DFT results

an adlayer of SiH on Ru(0001), 1.02 nm² cell / optB88-vdW//rev-vdW-DF2 / adsorbate formation energy averaged over the layer, 14.7 nm⁻², with chemical potentials set by SiH₄(g) and H₂(g) -0.97 eV / adsorbate formation energy averaged over the layer, 15.7 nm⁻², with chemical potentials set by SiH₄(g) and H₂(g) -0.81 eV